First-principles data

r²SCAN gives Ga<sub>3</sub>BN<sub>2</sub>P<sub>2</sub> (11-20) [P3m1, no. 156] (5.0 Å thick film) a calculated band gap of 1.32 eV. HSE predicts that rutile molybdenum dioxide (110) [P4<sub>2</sub>/mnm, no. 136] (6.9 Å thick film) has a calculated band gap of 0.00 eV.